According to r2SCAN, LaIr2Zn5 (Immm) has an absorptive part of the interband relative permittivity at 0.5 eV of 88, an absorptive part of the interband relative permittivity at 0.75 eV of 65, an absorptive part of the interband relative permittivity at 1 eV of 50, an absorptive part of the interband relative permittivity at 1.25 eV of 34, an absorptive part of the interband relative permittivity at 1.5 eV of 28 and an absorptive part of the interband relative permittivity at 2 eV of 16.

According to r2SCAN, Ta4Rh5 (I4/mmm, tetragonal) has a reflectivity at 450 nm of 57 %, a reflectivity at 550 nm of 57 %, a reflectivity at 633 nm of 56 % and a reflectivity at 650 nm of 55 %.

At the r2SCAN shifted to the HSE06 gap + SOC level, RbTlCaCl4 (I4mm) shows an ordinary-ray index of refraction at a wavelength of 589 nm of 1.75 and a refractive index nc at 589 nm of 1.79.

At the r2SCAN level, PrSF (P4/nmm, tetragonal) (remark: 4f levels left out) shows a first-order pressure coefficient of the electronic gap of -20.0 meV/GPa, a computed slope of Eg versus the natural logarithm of volume of 2.09 eV, a computed logarithmic volume derivative of the minimum direct bandgap of 2.09 eV and a bulk modulus B of 105 GPa.